Calculated properties

* Pm-3m SrHg(110)/Pmc21 AlGaN2(100) [wurtzite (11-20)] interface: r²SCAN+rVV10 shortest interfacial contact distance 2.52 Å, interface dipole -1.25 eV
* Fm-3m Cu(111)/R-3m Ba3P2O8(0001) interface: r²SCAN+rVV10 shortest interfacial contact distance 3.19 Å, interface dipole 1.40 eV
* Pm-3m TbHg(100)/P-3m1 Er2O2Se(01-11) interface: r²SCAN+rVV10 shortest interfacial contact distance 2.18 Å, interface dipole 0.554 eV
* P63/mmc Sr(0001)/Fd-3m YNi2(111) interface: r²SCAN+rVV10 shortest interfacial contact distance 2.89 Å